First-principles data

cubic yttrium sesquioxide, Mn replacing Y, on Y bonded to 6 O at 2.28 Å on average, magnetization 4 μB per cell at charge +2 and 3 μB per cell at charge +1 by HSE06 (remark: the same atoms are lower as another defect; the host also self-traps holes; such barriers missed their lab check, and real ones can be far lower) -> classical hole capture barrier at charge +1 from the configuration coordinate diagram 0.21 eV
O/H:Ge(100)-(2×1) (one H on every dimer atom, 3.1 O nm⁻²), removal of one surface atom as GeO(g), surface unit cell of 1.28 nm² by r2SCAN+rVV10 (remark: not checked against measurements; a rebuilt layer, which a real surface needn't reach; an upper bound) -> lowest-energy removal cost among the sites examined, any ligands taken off the surface 4.02 eV